Computed values

With DFT-r2SCAN, we obtain for Y2CaSrO8 (Cm, No. 8) a mean distance from the Sr site to its 7 nearest neighbours of 2.528 Å.